Simulation summary

Task: estimate the r2SCAN on HSE06 geometries result for Al substituting for Y in bixbyite Y2O3 (charge +2, spin 1, on the Y site with 6 O at a mean 2.28 Å, about C2 symmetry, nucleus: O with 4 Y at 2.22 to 2.38 Å, 2.74 Å from the atom with the most spin, mean of 2 alike) (remark: the sign means little, as η is near 1).
Answer: quadrupole coupling eQVzz/h of ¹⁷O -1.56 MHz

Task: estimate the r2SCAN on HSE06 geometries result for a complex of Mg substituting for Hf and Ta substituting for Hf in monoclinic HfO2 (charge 0, spin 1/2, about C1 symmetry, nucleus: O with 2 Hf at 1.99 to 2.06 Å and 1 Mg at 2.01 Å, 2.77 Å from the atom with the most spin) (remark: this charge is never the stable one).
Answer: quadrupole coupling eQVzz/h of ¹⁷O 0.96 MHz and net spin on the atom (in its Voronoi cell) 0.041 electrons